Within HISS, the orthorhombic AuSn(100) surface (Pnma, orthorhombic) (4.3 Å thick layer) (remark: doubtful: it includes the strain energy of another functional's geometry) is found to have a γ_surf of 0.59 J/m2.

Within r2SCAN meta-GGA, the orthorhombic VWMo2Si8(010) surface (Cmm2, orthorhombic) (11.7 Å thick layer) is found to have a γ_surf of 2.47 J/m2.

the trigonal PtNi2Cu3(11-20) surface (P3m1, trigonal) (7.8 Å thick layer) was studied in r2SCAN meta-GGA (remark: doubtful), where its γ_surf equals 1.96 J/m2.

A neutral tungsten-site vacancy (site 3 of 4) in monoclinic Ta2NbW4 (Cm, monoclinic) (relative to the pure elements, supercell of 28 atoms) was studied in DFT-LDA (remark: doubtful: it includes the strain energy of another functional's geometry), where its energy of formation equals 4.36 eV.

Within MACE-MPA-0 (machine-learned potential), tetragonal SrVCoP2 (I-4m2, tetragonal) is found to have a frequency of the lowest Γ-point optical mode (negative values denote imaginary frequencies) of 92.41 cm^-1.

the tetragonal YNbSn(100) surface (P4/nmm, tetragonal) (8.3 Å thick layer) was studied in HISS (remark: doubtful: it includes the strain energy of another functional's geometry), where its γ_surf equals 1.59 J/m2.

The (110) surface of ZrTiCoPd (P4mm) (6.3 Å film) was studied in DFT-LDA, where its vacuum work function equals 3.64 eV.

orthorhombic NiZnGeO4 (Cmcm, orthorhombic) was studied in HSE06 hybrid DFT (remark: not the ground state), where its theoretical widest DOS gap near the Fermi level EF equals 3.499 eV, its theoretical energy gap between occupied and unoccupied states equals 3.499 eV and its max. atomic spin moment ms equals 1.767 μB.

the tetragonal Mg3AuZn2(110) surface (P4/mmm, tetragonal) (9.3 Å thick layer) was studied in DFT (PBEsol) (remark: doubtful: the cells may differ in a second way, such as a distortion that only some of them made, so their differences needn't come from the stated change), where its vacuum work function equals 3.95 eV.

Within HSE06 hybrid DFT, a neutral calcium-site vacancy in orthorhombic Ca2NbN3 (Cmc2_1, orthorhombic) (relative to the pure elements, supercell of 36 atoms) (remark: doubtful: it includes the strain energy of another functional's geometry) is found to have an energy of formation of 7.13 eV.

the orthorhombic PdIn2(100) surface (Fddd, orthorhombic) (8.2 Å thick layer) was studied in DFT (PBEsol), where its vacuum work function equals 4.15 eV.

Within r2SCAN meta-GGA, the hexagonal Au3Ag(0001) surface (P6_3/mmc, hexagonal) (9.6 Å thick layer) is found to have a mean NN distance of 2.878 angstrom, an extent of the slab's atomic coordinates along the surface normal of 7.261 angstrom and a shortest nearest-neighbor distance of 2.871 angstrom.

ZnAl (P4/nmm) was studied in WC (remark: doubtful), where its density of states within about 0.4 eV of the Fermi energy equals 0.337 states/eV per atom.

A 2D sheet of rhombohedral Na2HfI6 (R-3, rhombohedral) (1L nanosheet) was studied in r2SCAN+D3(BJ), where its CBM depth below vacuum equals 4.01 eV.

Within DFT-LDA, the cubic TiFeCoSn(110) surface (F-43m, cubic) (4.2 Å thick layer) is found to have a magnetization M of 0.13 μ_B/atom.

tetragonal MgCd4O5 (I4/mmm, tetragonal) was studied in SevenNet-0 (machine-learned potential), where its atomic volume equals 13.0 Å^3/atom.

Within PBEsol+DMFT, a neutral silicon-site vacancy (5-fold site) in tetragonal BaFeSi3 (I4mm, tetragonal) (25-atom host supercell) is found to have a largest persistent d-electron local moment in the paramagnet of 1.862 μB and a maximum equal-time d-shell moment of 2.193 μB.

An aluminum substitutional on mercury in tetragonal K2HgSiTe4 (I-42m, tetragonal) (substituted fraction x = 1/4) was studied in HSE06 hybrid DFT (remark: doubtful: it includes the strain energy of another functional's geometry), where its substitution energy E_sub equals -0.12 eV.

Within DFT (PBEsol), the trigonal MgPb2SSe2(11-20) surface (P3m1, trigonal) (6.1 Å thick layer) is found to have an IP of 4.66 eV.

The (001) surface of BiInO3 (Pnma) (8.4 Å film) was studied in r2SCAN+rVV10, where its CBM depth below vacuum equals 2.76 eV.

the monoclinic FeIr5(010) surface (Cm, monoclinic) (6.8 Å thick layer) was studied in MACE-MPA-0 (machine-learned potential), where its γ_surf equals 2.69 J/m2.

Within HSE06 hybrid DFT, a neutral germanium-on-lead antisite defect in orthorhombic Sr2PbGe2 (Cmmm, orthorhombic) (relative to the pure elements, supercell of 30 atoms) (remark: doubtful: it includes the strain energy of another functional's geometry) is found to have an energy of formation of 0.63 eV.

Within HSE06 hybrid DFT, a tantalum substitutional on niobium in tetragonal Nb2In (I4/mmm, tetragonal) (substituted fraction x = 1/18) is found to have a density of states within about 0.4 eV of the Fermi energy of 0.573 states/eV per atom.

A tungsten substitutional on gallium in delafossite silver gallium oxide (R-3m, rhombohedral) (substituted fraction x = 1/7) was studied in HSE06 hybrid DFT (remark: doubtful: the moment doesn't fit the electron count, so bands are partly filled on this k-mesh), where its theoretical widest DOS gap near the Fermi level EF equals 1.872 eV, its theoretical energy gap between occupied and unoccupied states equals 0.000 eV, its total magnetization of the cell equals 2.748 μB and its max. atomic spin moment ms equals 1.966 μB. As measured, undoped AgGaO2 (α, delafossite, R-3m) has a band gap of 2.38 eV.